DFT results

a-HfO2 (6.7 OH/nm²), reaction Hf(NO3)4 → Hf(NO3)3* + NO3* at a full inhibitor layer of aniline (bound by aniline + OH* → C6H6N* + H2O; 4.2 per nm²), A = 1.19 nm² per cell / rev-vdW-DF2//r²SCAN+rVV10 (remark: not checked against measurements; one patch of a glass that a learned potential made; other bonds change too) / reaction energy (from the separated reactants to the adsorbed products): 1.53 eV
0.50 ML O/W(110) in the (2×1) phase (3-fold hollow sites), tetrakis(dimethylamido)hafnium adsorbed on a full inhibitor layer of (dimethylamino)trimethylsilane (bound by SiMe3(NMe2) → SiC3H9* + C2H6N*; 1.2 per nm²), less one molecule per cell,, A = 1.70 nm² per cell / optB88-vdW//r²SCAN+rVV10 (remark: not checked against measurements) / molecular adsorption energy (negative if bound): -2.67 eV
bare Mo(110), reaction MoCl5 → MoCl4* + Cl* at a full inhibitor layer of (dimethylamino)dimethyl(3,3,3-trifluoropropyl)silane (bound by SiMe2(C2H4CF3)(NMe2) → SiC7H15NF3* + ½ H2; 2.0 per nm²), 1.54 nm² cell, gas at 10 Pa / transition-state theory on r²SCAN+rVV10 (remark: not checked against measurements; from a constrained structure, not a true saddle; the adsorbed precursor is ionized, so this holds only at about one per cell; the top may be a constrained point on the way into the layer; with estimated vibrations) / log10 of the prefactor of the reaction from the adsorbed state in s⁻¹ (400 °C): 12.4 / log10 of the rate constant of the reaction from the adsorbed state in s⁻¹ (400 °C): 5.0
bare TiN(100) surface, reaction Mo(CO)6 → Mo(CO)5* + CO* at a full inhibitor layer of methanesulfonic acid (bound by MeSO3H → CH3SO3* + ½ H2; 5.6 per nm²), 1.78 nm² surface unit cell, gas-phase pressure of 10 Pa / transition-state theory on rev-vdW-DF2//r²SCAN+rVV10 (remark: not checked against measurements; from a constrained structure, not a true saddle; its electronic state is in doubt; with estimated vibrations) / log10 of the rate constant of the reaction from the adsorbed state in s⁻¹ (250 °C): -58.7
Ru(0001), with a quarter layer of O in hcp hollows (2×2), reaction Ru(EtCp)2 → C14H17Ru* + H* (by C-H scission, with the H going to the surface's O; Ru(EtCp)2 = bis(ethylcyclopentadienyl)ruthenium) at a full inhibitor layer of (dimethylamino)trimethylsilane (bound by SiMe3(NMe2) → SiC3H9* + C2H6N*; 1.1 per nm²), 1.76 nm² cell, gas at 10 Pa / transition-state theory on optB88-vdW//r²SCAN+rVV10 (remark: not checked against measurements; from a constrained structure, not a true saddle; the inhibitors move aside, over an unknown barrier; the product can fall back, so it assumes a further step that takes 1 s; with estimated vibrations) / log10 of the net rate per site in s⁻¹, ignoring competing reactions (150 °C): -22.6 / log10 of the net rate per site in s⁻¹, ignoring competing reactions (250 °C): -21.0 / log10 of the net rate per site in s⁻¹, ignoring competing reactions (350 °C): -19.8
α-cristobalite SiO2(101) with 4.9 single silanols per nm², tricarbonyl(trimethylenemethane)ruthenium adsorbed on a full inhibitor layer of (dimethylamino)trimethylsilane (bound by SiMe3(NMe2) + H* → SiC3H9* + C2H7N; 2.5 per nm²), 1.63 nm² cell, gas at 10 Pa / transition-state theory on r²SCAN+rVV10 (remark: not checked against measurements; with estimated vibrations) / log10 of the equilibrium fractional coverage by the intact molecule, ignoring reactions (250 °C): -9.9
clean (111) facet of Cu, (2,4-dimethylpentadienyl)(ethylcyclopentadienyl)ruthenium adsorbed on a full inhibitor layer of butanethiol (bound by BuSH → C4H9S* + ½ H2; 6.1 per nm²), less one molecule per cell,, 1.48 nm² surface unit cell, gas-phase pressure of 10 Pa / transition-state theory on rev-vdW-DF2//r²SCAN+rVV10 (remark: not checked against measurements; with estimated vibrations) / log10 of the equilibrium fractional coverage by the intact molecule, ignoring reactions (250 °C): -10.6
H/Si0.5Ge0.5(100)-(2×1) (two H per dimer, one on each atom), reaction Si-H* + HfCp(NMe2)3 → Si-Hf(C5H5)(NMe2)2* + HNMe2 (HfCp(NMe2)3 = (cyclopentadienyl)tris(dimethylamido)hafnium), A = 1.22 nm² per cell / rev-vdW-DF2//r²SCAN+rVV10 (remark: not checked against measurements; one random arrangement of the alloy) / reaction energy (from the separated reactants to the adsorbed products): -0.51 eV / reaction energy (from the separated reactants to the separated products): -0.15 eV / desorption energy of the gaseous product: 0.36 eV
disordered RuO2 layer on Ru(0001), with 3.8 OH per nm² (a model of ruthenium's native oxide), carrying the product of MoCl5 → MoCl4* + Cl*, reaction MoCl4* + H2 → MoHCl3* + HCl, 1.57 nm² surface unit cell, gas-phase pressure of 10 Pa / transition-state theory on r²SCAN+rVV10 (remark: not checked against measurements; a lower path may exist; a structure isn't fully relaxed; its electronic state is in doubt; one patch of a glass that a learned potential made; the precursor's own reaction is doubtful) / log10 of the net rate per site in s⁻¹, ignoring competing reactions (150 °C): -12.3 / log10 of the net rate per site in s⁻¹, ignoring competing reactions (250 °C): -8.9 / log10 of the net rate per site in s⁻¹, ignoring competing reactions (350 °C): -6.6 / log10 of the net rate per site in s⁻¹, ignoring competing reactions (450 °C): -5.0
amorphous Si3N4 with 4.3 NH2 and 4.3 NH per 100 Å² of surface, reaction N-H* + Ru(EtCp)2 → N-Ru(EtCp)* + EtCpH (Ru(EtCp)2 = bis(ethylcyclopentadienyl)ruthenium) at a full inhibitor layer of 1,2-ethanedithiol (bound by ethanedithiol + NH2* → C2H5S2* + NH3; 3.4 per nm²), A = 1.16 nm² per cell / rev-vdW-DF2//r²SCAN+rVV10 (remark: not checked against measurements; an unconfirmed saddle; crowded by its periodic images; its edge-sharing tetrahedra may be unusually reactive; one patch of a glass that a learned potential made; the reference layer relaxed to a lower form; the slab has a lower form) / activation barrier (from the adsorbed state): 3.33 eV
amorphous MoO3 with an OH density of 4.1 nm⁻², as a model of native Mo oxide, reaction [C5H4N]H* + HfCl4 → [C5H4N]HfCl3* + HCl at a full inhibitor layer of pyridine (bound by pyridine → C5H4N* + H*; 2.0 per nm²), A = 1.46 nm² per cell / HSE06-D3(BJ)//r²SCAN+rVV10 (remark: not checked against measurements; a structure isn't fully relaxed; one patch of a glass that a learned potential made) / reaction energy (from the separated reactants to the separated products): 0.41 eV
bare cubic TaN(100), distorted, reaction MoOCl4 → MoOCl3* + Cl*, A = 1.54 nm² per cell / optB88-vdW//r²SCAN+rVV10 (remark: not checked against measurements; a structure isn't fully relaxed; its electronic state is in doubt; other bonds change too; the ideal slab's distortion is peculiar to this cell) / reaction energy (from the separated reactants to the adsorbed products, with the surface annealed): -7.40 eV
clean C54-TiSi2(001), H2 adsorbed on a full inhibitor layer of ethanol (bound by EtOH → C2H5O* + H*; 5.1 per nm²), A = 1.57 nm² per cell / transition-state theory on r²SCAN+rVV10 (remark: this method missed its lab check on layers' densities and losses; the reference surface relaxed to a lower form; the slab has a lower form) / log10 of the prefactor of molecular desorption in s⁻¹ (250 °C): 11.0 / log10 of the rate constant of molecular desorption in s⁻¹ (150 °C): 11.7 / log10 of the rate constant of molecular desorption in s⁻¹ (250 °C): 11.6 / log10 of the rate constant of molecular desorption in s⁻¹ (350 °C): 11.5 / log10 of the rate constant of molecular desorption in s⁻¹ (450 °C): 11.4
GaN(0001) with three OH and one H2O per four surface Ga atoms, reaction O-H* + MoO2Cl2 → O-MoOCl2(OH)*, 1.05 nm² surface unit cell, gas-phase pressure of 10 Pa / transition-state theory on optB88-vdW//r²SCAN+rVV10 (remark: r2SCAN+rVV10 missed its lab check on sticking probabilities; includes a rearrangement of the surface; other bonds change too; the polar slab has an unscreened field; the product can fall back, so it assumes a further step that takes 1 s; the slab has a lower form; with estimated vibrations) / log10 of the net rate per site in s⁻¹, ignoring competing reactions (150 °C): -5.3 / log10 of the net rate per site in s⁻¹, ignoring competing reactions (250 °C): -7.2 / log10 of the net rate per site in s⁻¹, ignoring competing reactions (350 °C): -8.6 / log10 of the net rate per site in s⁻¹, ignoring competing reactions (450 °C): -9.7